{"formula": "tetragonal ordered Cd0.5Hg0.5Te(110)", "sg": "I-42d", "case": "9.2 Å thick film", "xc": "EV93", "ionization potential [eV]": 4.82}
{"formula": "tetragonal BaCa2Mg(110)", "sg": "P4mm", "case": "5.8 Å thick film", "xc": "PET-OMat-S (machine-learned potential)", "surface energy [J/m^2]": 0.35}
{"formula": "hexagonal N2PSnZr4", "sg": "P-6m2", "xc": "HSE06 hybrid DFT", "D(E) averaged from about 0.4 eV below to about 0.4 eV above EF [states/eV per atom]": 0.318}
{"formula": "tetragonal Ag4AlSc5(110)", "sg": "P4/mmm", "case": "7.2 Å thick film", "xc": "PET-MAD-S 1.6 (machine-learned potential)", "surface energy [J/m^2]": 1.31}